Compound  System  Method  Remark  Solute-induced increase in specific grain boundary resistance [fΩ m²]  Resistance–area product (RA) [fΩ m²]  Mean electron reflection probability [%]  Area-normalized Landauer conductance [×10¹⁵ S/m²]
W at the Σ3(110) twist GB in bcc Mo  substitutional at Mo site, 2.37 solute atoms/nm²  LAK + Landauer transport  the same calculation in r2SCAN missed its lab check on pure metals' clean boundaries; the solute hardly binds there; the solute's site lies off the boundary plane; may not be converged  0.009  0.800  47.1  0.5886